First-principles data

MACE-MPA-0 (machine-learned potential) run on η2-CuAl, started as C2/m finished: energy relative to the P-1 structure = 0.00 meV/atom